DFT results

According to GGA-PBEsol, the point defect As_i^{0} in NpAsS (space group #129) (24-atom cell) has a density of states within about 0.4 eV of the Fermi level of 1.698 states/eV per atom, a spin polarisation near the Fermi level of 84.74 %, a net spin moment of the cell of 27.74 μB and a largest spin moment on one atom of 3.240 μB.
At the N12 level, the point defect Va_C^{0} (site 4 of 5) in NbWSi3C5 (space group #156) (40-atom cell) shows a density of states within about 0.4 eV of the Fermi level of 0.261 states/eV per atom.
According to r2SCAN+SOC, a neutral N vacancy (site 4 of 4) in TiW4CN4 (space group Amm2) (50-atom cell) has a density of states within about 0.4 eV of the Fermi level of 0.370 states/eV per atom.
At the TM level, the point defect Ta_Hf (site 2 of 3) in Hf3TiIn (space group #63) (8.33% Ta) shows a density of states within about 0.4 eV of the Fermi level of 0.981 states/eV per atom.
At the DFT-LDA level, the point defect W_In in B1 indium monoselenide (1 in 16) shows a density of states within about 0.4 eV of the Fermi level of 0.392 states/eV per atom.
According to HSE12s, Pt2Sn3 (space group #194) has a density of states within about 0.4 eV of the Fermi level of 0.258 states/eV per atom.
According to DFT-LDA, the point defect Bi_Si (next to 1 Co, 7 Sc and 1 Si) in Sc2CoSi2 (space group #12) (12.5% Bi) has a density of states within about 0.4 eV of the Fermi level of 0.692 states/eV per atom.
At the GGA-PBEsol level, Au2Ag4In3Sn (space group Amm2) shows a density of states within about 0.4 eV of the Fermi level of 0.283 states/eV per atom and a highest zone-centre vibration of the computed cell of 152.7 cm⁻¹.
At the GGA-PBEsol level, Pt substituting for Au (5-fold site) in LaAu3In4 (space group P4/mmm) (1 in 12) shows a density of states within about 0.4 eV of the Fermi level of 0.435 states/eV per atom.
According to GGA-PBEsol, the point defect Au_Ni (site 1 of 3) in CoNi3CuAl5 (space group #99) (1 in 12) has a density of states within about 0.4 eV of the Fermi level of 0.397 states/eV per atom, a spin polarisation near the Fermi level of 2.46 %, a net spin moment of the cell of 1.566 μB and a largest spin moment on one atom of 0.456 μB.
At the GGA-PBEsol level, BaRh2Zn (space group #166) shows a density of states within about 0.4 eV of the Fermi level of 0.739 states/eV per atom, a shear modulus (Hill average) of 30.19 GPa, a Young's modulus (Hill average) of 80.49 GPa, an elastic constant C11 of 199.8 GPa, an elastic constant C12 of 84.97 GPa and an elastic constant C13 of 22.70 GPa.
According to HSE, the point defect Nb_W (15-fold site) in W3CoB3 (space group #63) (1 in 18) has a density of states within about 0.4 eV of the Fermi level of 0.322 states/eV per atom.
According to DFT-LDA, the point defect Mg_i^{0} in Ti6Rh7Al16 (space group #225) (29-atom cell) has a density of states within about 0.4 eV of the Fermi level of 0.508 states/eV per atom.
According to TM, LaZnAl (space group #12) has a density of states within about 0.4 eV of the Fermi level of 0.581 states/eV per atom.
At the HSE level, a neutral Pt vacancy (site 4 of 5) in WRhPt14 (space group P4/mmm) (32-atom cell) shows a density of states within about 0.4 eV of the Fermi level of 0.802 states/eV per atom.
At the vdW-DF-cx level, a neutral vanadium-on-Nb antisite defect in Nb2VN3 (space group #155) (24-atom cell) shows a density of states within about 0.4 eV of the Fermi level of 0.208 states/eV per atom.
At the MGGAC level, PtNiGe (space group #129) shows a density of states within about 0.4 eV of the Fermi level of 0.199 states/eV per atom.
According to HSE, TaNb3C2 (space group #31) has a density of states within about 0.4 eV of the Fermi level of 0.204 states/eV per atom.
According to BEEF-vdW, ZrTaS2Te2 (space group #156) has a density of states within about 0.4 eV of the Fermi level of 0.481 states/eV per atom.
According to DFT-LDA, W substituting for Cr in Ba3Cr2O8 (space group R-3m) (1 in 4) has a density of states within about 0.4 eV of the Fermi level of 0.304 states/eV per atom, a spin polarisation near the Fermi level of 95.46 %, a net spin moment of the cell of 4.001 μB and a largest spin moment on one atom of 1.179 μB.
According to TPSS, Sc3Hf2ZrIr6 (space group Cmmm) has a density of states within about 0.4 eV of the Fermi level of 0.559 states/eV per atom.
At the GGA-PBEsol level, the point defect Va_Y^{0} in Mg3Y3Ir2Zn (space group #157) (27-atom cell) shows a density of states within about 0.4 eV of the Fermi level of 0.624 states/eV per atom.
According to r²SCAN, Ta2W9Mo (space group #139) has a density of states within about 0.4 eV of the Fermi level of 0.374 states/eV per atom.
At the HSE level, the point defect Rh_Co^{0} in TaMoRh3Co3 (space group #187) (24-atom cell) shows a density of states within about 0.4 eV of the Fermi level of 0.359 states/eV per atom, a spin polarisation near the Fermi level of -10.96 % and a largest spin moment on one atom of 1.980 μB.